{"compound": "B0.705N0.295:H glass (22 at.% H, ρ = 2.413 g/cm³)", "method": "r²SCAN+rVV10", "remark": "a learned potential made the glass", "⟨Z*⟩ of B [e]": 0.89, "⟨Z*⟩ of H [e]": 0.00, "⟨Z*⟩ of N [e]": -2.13}
{"compound": "Si-Se-As glass (33 at.% Se and 29 at.% As, balance Si)", "method": "r²SCAN+rVV10", "remark": "a learned potential made the glass", "⟨Z*⟩ of As [e]": -0.41, "⟨Z*⟩ of Se [e]": -1.38, "⟨Z*⟩ of Si [e]": 1.51}
{"compound": "tantalum lanthanum silicon titanium oxide glass (La/(Ta+La+Si+Ti) = 0.21, Si/(Ta+La+Si+Ti) = 0.18, Ti/(Ta+La+Si+Ti) = 0.08)", "method": "r²SCAN+rVV10", "remark": "a learned potential made the glass", "⟨Z*⟩ of La [e]": 4.36, "⟨Z*⟩ of O [e]": -2.31, "⟨Z*⟩ of Si [e]": 3.72, "⟨Z*⟩ of Ta [e]": 5.76, "⟨Z*⟩ of Ti [e]": 4.46}
{"compound": "silicon phosphorus aluminum oxide glass (P/(Si+P+Al) = 0.21, Al/(Si+P+Al) = 0.1)", "method": "r²SCAN+rVV10", "remark": "a learned potential made the glass", "⟨Z*⟩ of Al [e]": 2.73, "⟨Z*⟩ of O [e]": -1.59, "⟨Z*⟩ of P [e]": 3.46, "⟨Z*⟩ of Si [e]": 3.28}
{"compound": "Te-Sb-Si glass (32 at.% Sb and 13 at.% Si, balance Te)", "method": "r²SCAN+rVV10", "remark": "a learned potential made the glass", "⟨Z*⟩ of Sb [e]": 2.24, "⟨Z*⟩ of Si [e]": 1.71, "⟨Z*⟩ of Te [e]": -1.73}
{"compound": "tantalum hafnium oxide glass (Hf/(Ta+Hf) = 0.4)", "method": "r²SCAN+rVV10", "remark": "a learned potential made the glass", "⟨Z*⟩ of Hf [e]": 5.28, "⟨Z*⟩ of O [e]": -2.48, "⟨Z*⟩ of Ta [e]": 5.96}
{"compound": "amorphous Al31Ta26Hf23La20 oxide", "method": "r²SCAN+rVV10", "remark": "a learned potential made the glass", "⟨Z*⟩ of Al [e]": 2.97, "⟨Z*⟩ of Hf [e]": 4.79, "⟨Z*⟩ of La [e]": 4.21, "⟨Z*⟩ of O [e]": -2.27, "⟨Z*⟩ of Ta [e]": 5.34}
{"compound": "SiAlON glass (26.1 at.% Si, 13.5 at.% Al, 36.2 at.% O and 24.2 at.% N)", "method": "r²SCAN+rVV10", "remark": "a learned potential made the glass", "⟨Z*⟩ of Al [e]": 2.74, "⟨Z*⟩ of N [e]": -2.21, "⟨Z*⟩ of O [e]": -1.86, "⟨Z*⟩ of Si [e]": 3.20}
{"compound": "AlLaON glass (26.9 at.% Al, 17.9 at.% La, 30.9 at.% O and 24.3 at.% N)", "method": "r²SCAN+rVV10", "remark": "a learned potential made the glass", "⟨Z*⟩ of Al [e]": 2.50, "⟨Z*⟩ of La [e]": 3.99, "⟨Z*⟩ of N [e]": -2.70, "⟨Z*⟩ of O [e]": -2.39}
{"compound": "silicon aluminum strontium oxide glass (Al/(Si+Al+Sr) = 0.15, Sr/(Si+Al+Sr) = 0.12)", "method": "r²SCAN+rVV10", "remark": "a learned potential made the glass", "⟨Z*⟩ of Al [e]": 2.66, "⟨Z*⟩ of O [e]": -1.68, "⟨Z*⟩ of Si [e]": 3.19, "⟨Z*⟩ of Sr [e]": 2.43}
{"compound": "Se-Te-As-Sb glass (26 at.% Te, 17 at.% As and 13 at.% Sb, balance Se)", "method": "r²SCAN+rVV10", "remark": "a learned potential made the glass", "⟨Z*⟩ of As [e]": 1.94, "⟨Z*⟩ of Sb [e]": 3.10, "⟨Z*⟩ of Se [e]": -1.78, "⟨Z*⟩ of Te [e]": 0.03}
{"compound": "SiAlON glass (26.4 at.% Si, 14.8 at.% Al, 26.5 at.% O and 32.3 at.% N)", "method": "r²SCAN+rVV10", "remark": "a learned potential made the glass", "⟨Z*⟩ of Al [e]": 2.82, "⟨Z*⟩ of N [e]": -2.30, "⟨Z*⟩ of O [e]": -1.96, "⟨Z*⟩ of Si [e]": 3.20}
{"compound": "titanium tantalum oxide glass (Ta/(Ti+Ta) = 0.4)", "method": "r²SCAN+rVV10", "remark": "a learned potential made the glass", "⟨Z*⟩ of O [e]": -2.59, "⟨Z*⟩ of Ta [e]": 6.51, "⟨Z*⟩ of Ti [e]": 5.13}
{"compound": "gallium germanium indium zinc oxide glass (Ge/(Ga+Ge+In+Zn) = 0.29, In/(Ga+Ge+In+Zn) = 0.29, Zn/(Ga+Ge+In+Zn) = 0.13)", "method": "r²SCAN+rVV10", "remark": "a learned potential made the glass", "⟨Z*⟩ of Ga [e]": 2.95, "⟨Z*⟩ of Ge [e]": 3.42, "⟨Z*⟩ of In [e]": 3.24, "⟨Z*⟩ of O [e]": -1.94, "⟨Z*⟩ of Zn [e]": 2.15}
{"compound": "tantalum scandium titanium lanthanum oxide glass (Sc/(Ta+Sc+Ti+La) = 0.23, Ti/(Ta+Sc+Ti+La) = 0.13, La/(Ta+Sc+Ti+La) = 0.05)", "method": "r²SCAN+rVV10", "remark": "a learned potential made the glass", "⟨Z*⟩ of La [e]": 4.56, "⟨Z*⟩ of O [e]": -2.48, "⟨Z*⟩ of Sc [e]": 4.12, "⟨Z*⟩ of Ta [e]": 5.97, "⟨Z*⟩ of Ti [e]": 4.88}
{"compound": "silicon aluminum germanium oxide glass (Al/(Si+Al+Ge) = 0.3, Ge/(Si+Al+Ge) = 0.09)", "method": "r²SCAN+rVV10", "remark": "a learned potential made the glass", "⟨Z*⟩ of Al [e]": 2.67, "⟨Z*⟩ of Ge [e]": 3.20, "⟨Z*⟩ of O [e]": -1.65, "⟨Z*⟩ of Si [e]": 3.21}
{"compound": "Te23.5O64.7Li5.9Nb5.9 glass", "method": "r²SCAN+rVV10", "remark": "a learned potential made the glass", "⟨Z*⟩ of Li [e]": 1.17, "⟨Z*⟩ of Nb [e]": 5.94, "⟨Z*⟩ of O [e]": -2.19, "⟨Z*⟩ of Te [e]": 4.24}
{"compound": "hafnium lanthanum tantalum strontium oxide glass (La/(Hf+La+Ta+Sr) = 0.25, Ta/(Hf+La+Ta+Sr) = 0.23, Sr/(Hf+La+Ta+Sr) = 0.12)", "method": "r²SCAN+rVV10", "remark": "a learned potential made the glass", "⟨Z*⟩ of Hf [e]": 4.86, "⟨Z*⟩ of La [e]": 4.26, "⟨Z*⟩ of O [e]": -2.43, "⟨Z*⟩ of Sr [e]": 2.62, "⟨Z*⟩ of Ta [e]": 5.34}
{"compound": "amorphous As34S34Se32", "method": "r²SCAN+rVV10", "remark": "a learned potential made the glass", "⟨Z*⟩ of As [e]": 1.90, "⟨Z*⟩ of S [e]": -1.16, "⟨Z*⟩ of Se [e]": -0.79}
{"compound": "HfAlSrON glass (22.2 at.% Hf, 14.3 at.% Al, 5.5 at.% Sr, 31.3 at.% O and 26.7 at.% N)", "method": "r²SCAN+rVV10", "remark": "a learned potential made the glass", "⟨Z*⟩ of Al [e]": 2.76, "⟨Z*⟩ of Hf [e]": 4.48, "⟨Z*⟩ of N [e]": -2.90, "⟨Z*⟩ of O [e]": -2.39, "⟨Z*⟩ of Sr [e]": 2.60}
{"compound": "titanium niobium bismuth oxide glass (Nb/(Ti+Nb+Bi) = 0.26, Bi/(Ti+Nb+Bi) = 0.2)", "method": "r²SCAN+rVV10", "remark": "a learned potential made the glass", "⟨Z*⟩ of Bi [e]": 4.70, "⟨Z*⟩ of Nb [e]": 6.24, "⟨Z*⟩ of O [e]": -2.65, "⟨Z*⟩ of Ti [e]": 5.24}
{"compound": "SiYAlON glass (28.2 at.% Si, 8.3 at.% Y, 5 at.% Al, 23.4 at.% O and 35.2 at.% N)", "method": "r²SCAN+rVV10", "remark": "a learned potential made the glass", "⟨Z*⟩ of Al [e]": 2.74, "⟨Z*⟩ of N [e]": -2.44, "⟨Z*⟩ of O [e]": -2.08, "⟨Z*⟩ of Si [e]": 3.20, "⟨Z*⟩ of Y [e]": 3.67}
{"compound": "S-Se-Ge-As glass (31 at.% Se, 19 at.% Ge and 17 at.% As, balance S)", "method": "r²SCAN+rVV10", "remark": "a learned potential made the glass", "⟨Z*⟩ of As [e]": 1.63, "⟨Z*⟩ of Ge [e]": 2.52, "⟨Z*⟩ of S [e]": -1.33, "⟨Z*⟩ of Se [e]": -1.00}
{"compound": "amorphous Hf87Si13 oxynitride with 7% N", "method": "r²SCAN+rVV10", "remark": "a learned potential made the glass", "⟨Z*⟩ of Hf [e]": 4.97, "⟨Z*⟩ of N [e]": -2.92, "⟨Z*⟩ of O [e]": -2.45, "⟨Z*⟩ of Si [e]": 3.46}
{"compound": "HfSiZrON glass (21.8 at.% Hf, 8.6 at.% Si, 5.4 at.% Zr, 49.4 at.% O and 14.8 at.% N)", "method": "r²SCAN+rVV10", "remark": "a learned potential made the glass", "⟨Z*⟩ of Hf [e]": 4.82, "⟨Z*⟩ of N [e]": -2.91, "⟨Z*⟩ of O [e]": -2.39, "⟨Z*⟩ of Si [e]": 3.44, "⟨Z*⟩ of Zr [e]": 4.99}
{"compound": "amorphous Al73La27 oxynitride with 47% N", "method": "r²SCAN+rVV10", "remark": "a learned potential made the glass", "⟨Z*⟩ of Al [e]": 2.56, "⟨Z*⟩ of La [e]": 3.98, "⟨Z*⟩ of N [e]": -2.60, "⟨Z*⟩ of O [e]": -2.28}
{"compound": "amorphous Hf74Al18La8 oxide", "method": "r²SCAN+rVV10", "remark": "a learned potential made the glass", "⟨Z*⟩ of Al [e]": 2.98, "⟨Z*⟩ of Hf [e]": 4.90, "⟨Z*⟩ of La [e]": 4.32, "⟨Z*⟩ of O [e]": -2.41}
{"compound": "silicon magnesium yttrium oxide glass (Mg/(Si+Mg+Y) = 0.15, Y/(Si+Mg+Y) = 0.12)", "method": "r²SCAN+rVV10", "remark": "a learned potential made the glass", "⟨Z*⟩ of Mg [e]": 2.03, "⟨Z*⟩ of O [e]": -1.71, "⟨Z*⟩ of Si [e]": 3.22, "⟨Z*⟩ of Y [e]": 3.50}
{"compound": "Te-Sb-Ga glass (30 at.% Sb and 23 at.% Ga, balance Te)", "method": "r²SCAN+rVV10", "remark": "a learned potential made the glass", "⟨Z*⟩ of Ga [e]": 2.35, "⟨Z*⟩ of Sb [e]": 1.39, "⟨Z*⟩ of Te [e]": -2.05}
{"compound": "Te21.6O69.2W7.7Zr1.5 glass", "method": "r²SCAN+rVV10", "remark": "a learned potential made the glass", "⟨Z*⟩ of O [e]": -2.26, "⟨Z*⟩ of Te [e]": 4.58, "⟨Z*⟩ of W [e]": 6.20, "⟨Z*⟩ of Zr [e]": 5.68}
{"compound": "Te-Se-Ge glass (23 at.% Se and 22 at.% Ge, balance Te)", "method": "r²SCAN+rVV10", "remark": "a learned potential made the glass", "⟨Z*⟩ of Ge [e]": 2.32, "⟨Z*⟩ of Se [e]": -1.64, "⟨Z*⟩ of Te [e]": -0.24}
{"compound": "SiAlLaBON glass (22.1 at.% Si, 10.6 at.% Al, 5.7 at.% La, 2.5 at.% B, 32.5 at.% O and 26.6 at.% N)", "method": "r²SCAN+rVV10", "remark": "a learned potential made the glass", "⟨Z*⟩ of Al [e]": 2.75, "⟨Z*⟩ of B [e]": 2.01, "⟨Z*⟩ of La [e]": 3.97, "⟨Z*⟩ of N [e]": -2.31, "⟨Z*⟩ of O [e]": -2.00, "⟨Z*⟩ of Si [e]": 3.17}